First-principles data

formula & symmetry & theory & remark & energy relative to the Ia-3 structure [meV/atom] \\
\hline
corundum-type In$_{2}$O$_{3}$ & R-3c, #167 & PBEsol+D3 & doubtful: it includes the strain energy of another functional's geometry & 19.91 \\
A-type Y2O3 & P-3m1 & DFT (PBEsol) & - & 48.03 \\
hexagonal Gd$_{2}$O$_{3}$ & - & PBEsol+U & doubtful: it includes the strain energy of another functional's geometry & 28.55 \\